Compound  Symmetry  System  Functional  Remark  Electron affinity [eV]
hexagonal InGaTe₂  P6₃mc  two-dimensional (2D) nanosheet, 1 layer  HSE03  doubtful  3.69
SnSi2Ge3  P3m1  (11-20) surface, 4.1 Å film, hydrogen-capped  LDA  -  2.98
skippenite (Bi₂Se₂Te)  R3̄m  two-dimensional (2D) nanosheet, 2 layers  r2SCAN+D3(BJ)  -  4.70
orthorhombic CdAs(0 1 0) slab  Pbca  11.7 Å film  PBE+D3  -  4.00